Calculated properties

compound & symmetry & system & theory & remark & result \\
\hline
Ag1 Cd2 Cu1 Ti8 & Pmm2 & - & r2SCAN meta-GGA & - & volume 17.2 Å3/atom \\
As3 Nb4 P3 Ta2 & Cm & tungsten substituting for niobium (site 1 of 4), substitution level 1/12 & HISS & - & near-Fermi-level density of states (DOS, window half-width ≈ 0.4 eV) 0.191 states/eV per atom \\
Mg5VO6 & C2/m & N substituting for O (site 2 of 2), 1 in 18 & r2SCAN meta-GGA & - & net spin magnetic moment per cell 8 μB; largest single-site spin moment (m$_{max}$) 2.344 μB \\
Ga2 Se4 Te1 & C2/m & - & HSE06+D3(BJ) & doubtful: the cell and its end members may not have kept one structure & E$_{mix}$ (ref. Ga$_{2}$Se$_{5}$ and Ga$_{2}$Te$_{5}$, both C2/m) -72.38 meV atom⁻¹ \\